DFT results

crystal	space group	case	theory	remark	result
NbWMo2O8	P1	-	PBE+D3(BJ)	-	density of states within about 0.4 eV of the Fermi level 0.129 states/eV per atom; energy of mixing from WMoO4 and NbMoO4 in the Cm structure -15.33 meV/atom
Cu3Al	P21/m	-	DFT (PBE)	-	density of states within about 0.4 eV of the Fermi level 0.260 states/eV per atom
4Ha-NbSe2	-	-	r2SCAN meta-GGA	doubtful	density of states within about 0.4 eV of the Fermi level 0.690 states/eV per atom
cubic V3Si	-	Zn atom occupying a Si lattice site (Zn_Si), 25% Zn substitution	PW91	doubtful	density of states within about 0.4 eV of the Fermi level 1.267 states/eV per atom
Ag	-	substitutional Co impurity (Co_Ag), substituted fraction x = 1/27	WC	doubtful	density of states within about 0.4 eV of the Fermi level 0.385 states/eV per atom
HfZrC2	R-3m	neutral Hf-site vacancy (V_Hf), calculated in a cell of 28 atoms	revPBE	-	density of states within about 0.4 eV of the Fermi level 0.295 states/eV per atom
Hf2Zr2N3	R3m	Nb atom occupying a Hf lattice site (Nb_Hf) (6-fold site), substituted fraction x = 1/8	DFT (PBE)	-	density of states within about 0.4 eV of the Fermi level 0.474 states/eV per atom
Ti2Mo2CN	I-4m2	-	DFT (PBE)	-	density of states within about 0.4 eV of the Fermi level 0.697 states/eV per atom
MoReS4	Pmmn	-	DFT (PBEsol)	-	density of states within about 0.4 eV of the Fermi level 0.409 states/eV per atom
RhIr3O8	P2/m	-	r2SCAN meta-GGA	-	density of states within about 0.4 eV of the Fermi level 0.489 states/eV per atom
MgCuSn	F-43m	Li substituting for Mg, 1 in 8	r2SCAN meta-GGA	-	density of states within about 0.4 eV of the Fermi level 0.337 states/eV per atom
TiW7	Cmmm	-	DFT (PBEsol)	-	density of states within about 0.4 eV of the Fermi level 0.587 states/eV per atom
α-SnO	P4/nmm	-	DFT-LDA	-	density of states within about 0.4 eV of the Fermi level 0.053 states/eV per atom
In2Ga2PSb3	R3m	-	DFT (PBEsol)	-	density of states within about 0.4 eV of the Fermi level 0.049 states/eV per atom
Sn4S3Se4Te	P3m1	As atom occupying a S lattice site (As_S) (site 2 of 3), 16.7% As substitution	DFT-LDA	-	density of states within about 0.4 eV of the Fermi level 0.263 states/eV per atom
TaSiC2	P3m1	N atom occupying a C lattice site (N_C) (site 1 of 6), substituted fraction x = 1/24	DFT (PBE)	-	density of states within about 0.4 eV of the Fermi level 0.177 states/eV per atom
Li15Si4	I-43d	-	DFT (PBE)	doubtful	density of states within about 0.4 eV of the Fermi level 0.243 states/eV per atom
TiTaNbC3	P3m1	-	DFT (PBEsol)	-	density of states within about 0.4 eV of the Fermi level 0.325 states/eV per atom
HfZrSe3Te	P3m1	Bi substituting for Te, 1 in 4	r2SCAN meta-GGA	-	density of states within about 0.4 eV of the Fermi level 0.222 states/eV per atom
SnIrO4	I41md	neutral O interstitial (O_i), calculated in a cell of 24 atoms	DFT (PBEsol)	-	density of states within about 0.4 eV of the Fermi level 0.383 states/eV per atom
Ta2VNb3C6	C2/m	-	DFT (PBEsol)	-	density of states within about 0.4 eV of the Fermi level 0.377 states/eV per atom; energy of mixing from TaNbC2 and VNbC2 in the C2/m structure 9.202 meV/atom
NbW3S4Se4	Cm	-	rev-vdW-DF2	-	density of states within about 0.4 eV of the Fermi level 0.366 states/eV per atom
pyrite-type PdSe2	-	-	optB86b-vdW	-	density of states within about 0.4 eV of the Fermi level 0.560 states/eV per atom
TaWS4	P-6m2	-	r2SCAN+rVV10	-	density of states within about 0.4 eV of the Fermi level 0.319 states/eV per atom